Simulation summary

compound	space group	functional	calculated band gap [eV]
delafossite CuAlO2	R-3m	DFT-HSE06	3.48